Computed values

| Compound | Space group | Method | Resistivity–mean free path product along the worst axis [×10⁻¹⁶ Ω m²] |
|---|---|---|---|
| monoclinic Tm2CoGe2 | C2/m | r2SCAN | 54.9 |
| triclinic Cu7Ag | P-1 | r2SCAN | 8.20 |